Calculated properties

compound, case, method, remark, piezoelectric charge coefficient (d33) [pm/V], piezoelectric charge coefficient (d31) [pm/V], piezoelectric charge coefficient (d32) [pm/V], piezoelectric charge coefficient (d15) [pm/V], piezoelectric charge coefficient (d24) [pm/V], "d33,f (clamped film, along c) [pm/V]"
"orthorhombic (oIII, Pca2_1) ZrO2 with 6.25% of its oxygen sites left vacant without charge compensation", "stress-free Zr32O60 cell, monodomain, 1 = long axis, 3 = polarization direction with fluorite as the nonpolar reference", DFT-HSE06, not checked against measurements, -4.8, -2.3, -2.0, -2.8, 7.1, -6.25